Calculated properties

tetragonal Fe2AlSi(110) slab in P4/mmm, 3.9-Å-thick slab | r²SCAN+SOC | work function: 4.46 eV
orthorhombic Ti2ZnAl3(100) slab in Cmmm, 3.8-Å-thick slab | hybrid DFT (HSE06) | work function: 4.11 eV